r2SCAN+rVV10 run on NiAl2(P2S6)S2 [C2/m] finished: largest atomic moment = 1.41 μB, magnetisation = 0.00 T, lead of parallel spins over the best other order = -28 meV per magnetic atom
HSE06 run on tetragonal CuBe2GaSe4 [I-4, No. 82] finished: computed band gap = 2.5 eV